First-principles data

With PET-OMat-S (machine-learned potential), we obtain for Co<sub>2</sub>PdSi<sub>2</sub> [P3m1] a shear modulus (Hill average) of 24.91 GPa, a Young's modulus (Hill average) of 70.97 GPa, an elastic constant C11 of 173.8 GPa, an elastic constant C12 of 162.6 GPa, an elastic constant C13 of 137.2 GPa and an elastic constant C33 of 192.7 GPa.